Within PET-OMAD-S+D3(BJ) (machine-learned potential), Ba₃NAs in P6₃/mmc is found to have an E_form of -0.9 eV/atom. Ta2V2Si4SbP3 in I4mm was studied in BEEF-vdW, where its atomic volume equals 15 Å^3/atom. Within r2SCAN meta-GGA, WRuNi2 in I4/mmm is found to have a phonon-induced electrical resistivity parallel to the basal plane at 300 K of 41.63 uOhm cm, a c-axis electron-phonon resistivity at 300 K of 33.10 uOhm cm, an EPC constant λ of 0.581 and an electron mean free path (EMFP) at 300 K of 3.205 nm. SrCaSb (strontium calcium antimonide) in I4/mmm was studied in vdW-DF-C09 (remark: without LO-TO splitting), where its ω_max(Γ) equals 217 cm⁻¹. Within HSE06 hybrid DFT, cubic MnZrF₆ in Fm-3m (biaxially strained by +1% in the (001) plane, cell otherwise fixed) is found to have a magnetization M of 0.6 μB per atom. CaBi₂O₆ (calcium bismuth oxide) in P-31m ((0001) in-plane biaxial strain of +1%) was studied in HSE06 hybrid DFT, where its lattice parameter a equals 5.558 Å, its c-axis length equals 4.989 Å, its mass per unit volume equals 6.892 g/cm3, its average distance from each atom to its closest neighbor equals 2.139 Å, its shortest Ca nearest-neighbour distance equals 2.438 Å and its longest Ca bond length in the first coordination shell equals 2.438 Å. In₃AsS₂ in C2/m was studied in DFT-LDA, where its calculated E_gap equals 0.0 eV. Within r2SCAN meta-GGA, K₂Na₂GeO₄ in C2/m is found to have a lowest ω_opt(Γ) (< 0 if imaginary) of -181.1 cm⁻¹, an average high-frequency dielectric constant of 3.406 and an orientationally averaged refractive index in the long-wavelength limit of 1.845. Pt3CuAl2 in P3m1 was studied in EAM (force field) (remark: doubtful: it relaxed to a cell whose proportions differ from the given one's by over 8%), where its atomic volume equals 15 Å^3/atom. Within DFT (PBEsol), the W-Al-Ni compound W₂AlNi in Pmm2 is found to have an atomic volume of 14 Å^3/atom. Within DFT (PBEsol), Fe₅SiAs in P4/mmm ((001) in-plane biaxial strain of -3%) is found to have a strain along the (001) plane normal of 6.245 %. Within PET-MAD-S 1.6 (machine-learned potential), the Ag-Ga-Zn compound AgGa₂Zn₅ in I4/mmm (remark: without LO-TO splitting) is found to have an ω_max(Γ) of 188 cm⁻¹.